Simulation summary

Q: What does r2SCAN+rVV10 give for C$_{18}$H$_{18}$Br$_{2}$N$_{2}$O$_{2}$ (P$\bar{1}$)?
A: The energy of formation is -0.2 eV/atom.